Calculated properties

Compound  Space group  Functional  Drude plasma frequency [eV]  Root-mean-square Fermi velocity [×10⁵ m/s]  Product of resistivity and mean free path [×10⁻¹⁶ Ω m²]  Lowest plasma frequency ω_p [eV]  Maximum plasma frequency [eV]  ρλ along the most favorable axis [×10⁻¹⁶ Ω m²]
Y3Mg2Ir2PtZn  #38  r²SCAN  3.17  3.49  19.1  2.82  3.76  13.4
Nb2Fe3Cu  #194  r²SCAN  2.51  1.96  16.6  2.15  2.67  15.7
RhIrGaAl  #99  r²SCAN  4.63  6.10  18.2  4.30  4.79  17.1
PdPtSi  #189  r²SCAN  3.84  6.86  23.5  3.65  4.19  18.7
Sc4CoAs  Pnma  r²SCAN  1.61  2.08  44.1  0.59  2.53  18.9
Ir2MnGa  #123  r²SCAN  4.35  4.89  13.6  3.97  4.53  12.8
AgTa2O6  P4/mmm  r²SCAN  1.50  1.49  36.5  0.75  1.76  27.2
ScNb2Fe9  R-3m  r²SCAN  2.68  2.63  19.5  2.16  2.91  16.8
Sr2In2Al  C2/m  r²SCAN  2.63  4.39  33.2  1.63  3.52  18.4
La2Pd6P  #166  r²SCAN  3.52  4.00  17.4  3.19  4.10  14.3
TbNiGe2  #63  r²SCAN  4.51  5.90  15.6  3.50  5.01  12.9
YIn4  #74  r²SCAN  4.28  7.18  20.9  4.17  4.38  20.2